Simulation summary

compound	symmetry	method	result
tetragonal Pd₁₅PtZn₄	P4/mmm, no. 123	r²SCAN	number of 4d electrons per palladium atom in filled states 9.4; occupied Pd 4d band centre relative to EF -2.62 eV; number of 5d electrons per platinum atom in filled states 9.0; occupied Pt 5d band centre relative to EF -2.74 eV; number of 3d electrons per zinc atom in filled states 10; occupied Zn 3d band centre relative to EF -6.98 eV
monoclinic Hg₃CrO₄S₂	P2₁/c, no. 14	r²SCAN	number of 5d electrons per mercury atom in filled states 9.9; normalized first moment of the occupied Hg 5d projected density of states about the VBM -5.62 eV; number of 3d electrons per chromium atom in filled states 3.9; normalized first moment of the occupied Cr 3d projected density of states about the VBM -3.53 eV; number of 2p electrons per oxygen atom in filled states 4.8; normalized first moment of the occupied O 2p projected density of states about the VBM -2.09 eV